DFT results

r2SCAN shifted to the HSE06 gap run on double perovskite La2MgRhO6 finished: refractive index along the b axis at 589 nm = 0.64, n at 589 nm along the indicatrix axis 54° from the crystallographic c axis = 0.69, RI at 589 nm (vibration direction 19° from a) = 1.21
r2SCAN shifted to the HSE06 gap run on ternary skutterudite Rh2Ge3S3 (space group R-3) finished: ordinary index n_o at 589 nm (E ⊥ c) = 4.21, refractive index n_c at 589 nm = 4.13
r2SCAN+rVV10 shifted to the HSE06 gap run on C16H12BrN3S (space group P-1) finished: n at 589 nm along the indicatrix axis 20° from the crystallographic c axis = 2.65, RI at 589 nm (vibration direction 3° from a) = 1.55, refractive index at 589 nm for light polarized at 28° to b = 2.27
r2SCAN shifted to the HSE06 gap run on LuCuB5O10 (space group Ibam) finished: real part of the refractive index for E ∥ a at 589 nm = 1.62, refractive index along the b axis at 589 nm = 1.73, refractive index n_c at 589 nm = 1.72
r2SCAN+U shifted to the HSE06 gap run on RaVF6 (space group C2/m) finished: RI at 589 nm (vibration direction 31° from a) = 1.61, refractive index along the b axis at 589 nm = 1.62, n at 589 nm along the indicatrix axis 44° from the crystallographic c axis = 1.64
r2SCAN+U shifted to the HSE06 gap run on pyroxene NaMnGe2O6 finished: refractive index at 589 nm approximately along c* = 1.80, refractive index along the b axis at 589 nm = 1.94, RI at 589 nm (vibration direction 6° from a) = 1.96
r2SCAN+rVV10 shifted to the HSE06 gap run on CsLiLaCl5 (space group C2/c) finished: n at 589 nm along the indicatrix axis 16° from the crystallographic c axis = 1.63, RI at 589 nm (vibration direction 36° from a) = 1.65, refractive index along the b axis at 589 nm = 1.66
r2SCAN+rVV10 shifted to the HSE06 gap run on Ga2SnI6 (space group R3) finished: ordinary index n_o at 589 nm (E ⊥ c) = 2.54, refractive index n_c at 589 nm = 2.57